| compound | case | method | remark | WF [eV] |
|---|---|---|---|---|
| CoO2 | free-standing 2D crystal, two layers, turned 180°, O over O | PBE+D3(BJ) | - | 7.68 |
| TaSe2 | sheet, two layers, parallel, Se over a hollow | PBE+D3(BJ) | - | 5.39 |
| GeSc2Se2Te2 | sheet, two layers, parallel, Se over Ge | HSE06 hybrid DFT | doubtful: the step to a band edge, which was taken from another method's bands, may not hold here | 5.52 |
| TaSTe | free-standing 2D crystal, two layers, parallel, S over S | r2SCAN meta-GGA | doubtful | 4.23 |